Calculations on the surface reaction BH2N(C(CH3)(NCH3))(CH3)(ads) → Me-amd(ads) + BH2(ads) on Rh(111) (Me-amd: N,N'-dimethylacetamidinate) with harmonic transition-state theory on optB88-vdW//rev-vdW-DF2 (remark: the same calculation in rev-vdW-DF2 missed its lab check on barriers) yield a log10 of the forward rate constant in s⁻¹ (200 °C) of 5.8, a log10 of the forward rate constant in s⁻¹ (300 °C) of 7.2, a log10 of the forward rate constant in s⁻¹ (400 °C) of 8.1, a log10 of the backward rate constant in s⁻¹ (300 °C, per site at unit coverages) of 8.5 and a log10 of the reaction probability per collision from the gas (300 °C) of 0.0. Calculations on the reaction CH2C(CH)CH2* → CH2C(C)CH2* + H* on Ru(0001) with harmonic transition-state theory on r²SCAN+rVV10//rev-vdW-DF2 (remark: the same calculation in rev-vdW-DF2 missed its lab check on barriers) yield a log10 of the forward rate constant in s⁻¹ (200 °C) of 11.2, a log10 of the forward rate constant in s⁻¹ (300 °C) of 11.6, a log10 of the forward rate constant in s⁻¹ (400 °C) of 11.8 and a log10 of the backward rate constant in s⁻¹ (300 °C, per site at unit coverages) of 7.6. With harmonic transition-state theory on r²SCAN+rVV10//rev-vdW-DF2, we obtain for the reaction MoCp(CO)2(NO)* → MoCp(CO)2* + NO* on Mo(110) (remark: the same calculation in rev-vdW-DF2 missed its lab check on barriers; an earlier saddle may be higher; it probably has a faster way to split) a log10 of the forward rate constant in s⁻¹ (200 °C) of 7.4, a log10 of the forward rate constant in s⁻¹ (300 °C) of 8.4, a log10 of the forward rate constant in s⁻¹ (400 °C) of 9.0, a log10 of the backward rate constant in s⁻¹ (300 °C, per site at unit coverages) of 3.1 and a log10 of the reaction probability per collision from the gas (300 °C) of 0.0. With harmonic transition-state theory on rev-vdW-DF2, we obtain for SiCl* + H* → HCl* + Si* on NbSi2 (10-12), Si-terminated surface (remark: this method missed its lab check on barriers) a log10 of the forward rate constant in s⁻¹ (200 °C, per site at unit coverages) of -6.4, a log10 of the forward rate constant in s⁻¹ (300 °C, per site at unit coverages) of -2.9, a log10 of the forward rate constant in s⁻¹ (400 °C, per site at unit coverages) of -0.5 and a log10 of the backward rate constant in s⁻¹ (300 °C, per site at unit coverages) of 9.4. With harmonic transition-state theory on RPBE//rev-vdW-DF2, we obtain for the RhCl(PF3)2* + AlI3* → Rh(PF3)2* + AlClI3* step on the (110) surface of RhAl with mixed Al/Rh termination (remark: only an estimate, as no saddle converged; further bonds break past the saddle) a log10 of the forward rate constant in s⁻¹ (200 °C, per site at unit coverages) of 6.4, a log10 of the forward rate constant in s⁻¹ (300 °C, per site at unit coverages) of 7.4, a log10 of the forward rate constant in s⁻¹ (400 °C, per site at unit coverages) of 8.2 and a log10 of the backward rate constant in s⁻¹ (300 °C, per site at unit coverages) of 2.1. With harmonic transition-state theory on optB88-vdW//rev-vdW-DF2, we obtain for CH3NC(CH2)NCH3_ads → CH3NC(CH2)NCH2_ads + H_ads on silicon-terminated NiSi2(111) (remark: the same calculation in rev-vdW-DF2 missed its lab check on barriers; the barrier may be too low, as DFT didn't follow the whole path) a log10 of the forward rate constant in s⁻¹ (200 °C) of 2.5, a log10 of the forward rate constant in s⁻¹ (300 °C) of 4.4, a log10 of the forward rate constant in s⁻¹ (400 °C) of 5.7 and a log10 of the backward rate constant in s⁻¹ (300 °C, per site at unit coverages) of 6.6. Calculations on the reaction CH3N* → CH2N* + H* on Co/Si-terminated CoSi(100) with harmonic transition-state theory on r²SCAN+rVV10//rev-vdW-DF2 (remark: the same calculation in rev-vdW-DF2 missed its lab check on barriers; the slab's lower magnetic state isn't used) yield a log10 of the forward rate constant in s⁻¹ (200 °C) of 7.6, a log10 of the forward rate constant in s⁻¹ (300 °C) of 8.5, a log10 of the forward rate constant in s⁻¹ (400 °C) of 9.1 and a log10 of the backward rate constant in s⁻¹ (300 °C, per site at unit coverages) of 10.8. With harmonic transition-state theory on rev-vdW-DF2, we obtain for the reaction TiCpCl* → TiCl* + (Cp)* on Si-terminated C49-TiSi2(021) (axes a < c < b) (remark: this method missed its lab check on barriers; the surface itself rearranges; the barrier may be far too high, as the path may not begin at the reactant's lowest pose; DFT didn't follow the whole path) a log10 of the forward rate constant in s⁻¹ (200 °C) of -1.0, a log10 of the forward rate constant in s⁻¹ (300 °C) of 1.6 and a log10 of the forward rate constant in s⁻¹ (400 °C) of 3.4. With harmonic transition-state theory on RPBE//rev-vdW-DF2, we obtain for AlH3Cl* → AlH2Cl* + H* on Al/Sc-terminated Al3Sc(111) (remark: the saddle has no imaginary mode on a rigid slab; the saddle is mainly another motion than the bond's breaking) a log10 of the forward rate constant in s⁻¹ (200 °C) of 12.5, a log10 of the forward rate constant in s⁻¹ (300 °C) of 12.3, a log10 of the forward rate constant in s⁻¹ (400 °C) of 12.2 and a log10 of the backward rate constant in s⁻¹ (300 °C, per site at unit coverages) of 8.4. With harmonic transition-state theory on RPBE//rev-vdW-DF2, we obtain for the reaction Rh(Me-amd)* → Rh* + Me-amd* on Si-terminated MnP-type RhSi(011) (axes b < a < c) (Me-amd: N,N'-dimethylacetamidinate) a log10 of the forward rate constant in s⁻¹ (200 °C) of 3.7, a log10 of the forward rate constant in s⁻¹ (300 °C) of 5.2, a log10 of the forward rate constant in s⁻¹ (400 °C) of 6.3 and a log10 of the backward rate constant in s⁻¹ (300 °C, per site at unit coverages) of 6.7. With harmonic transition-state theory on r²SCAN+rVV10//rev-vdW-DF2, we obtain for the dissociation of adsorbed Mo(NH)F2 into adsorbed MoNF2 and H on Mo/N-terminated β-Mo2N(001) (remark: the same calculation in rev-vdW-DF2 missed its lab check on barriers; the barrier may be too low, as DFT didn't follow the whole path) a log10 of the forward rate constant in s⁻¹ (200 °C) of 2.5, a log10 of the forward rate constant in s⁻¹ (300 °C) of 4.3, a log10 of the forward rate constant in s⁻¹ (400 °C) of 5.5 and a log10 of the backward rate constant in s⁻¹ (300 °C, per site at unit coverages) of 4.2. Calculations on decomposition of surface-bound Co(NO) to Co* and NO* on Si-terminated CoSi2 (111) with harmonic transition-state theory on RPBE//rev-vdW-DF2 (remark: an earlier saddle may be higher) yield a log10 of the forward rate constant in s⁻¹ (200 °C) of -7.1, a log10 of the forward rate constant in s⁻¹ (300 °C) of -3.8, a log10 of the forward rate constant in s⁻¹ (400 °C) of -1.5 and a log10 of the backward rate constant in s⁻¹ (300 °C, per site at unit coverages) of 9.2.